Bi4SnTe7 in P-3m1, temperature: 600, bands: hse06, doping: 20; Boltzmann transport with scattering in proportion to the density of states (r²SCAN's bands fitted to HSE06's, with spin-orbit coupling); Seebeck coefficient with 10²⁰ electrons per cm³ at 600 K, with scattering in proportion to the density of states -102 μV/K; Seebeck coefficient with 10²⁰ holes per cm³ at 600 K, with scattering in proportion to the density of states 56 μV/K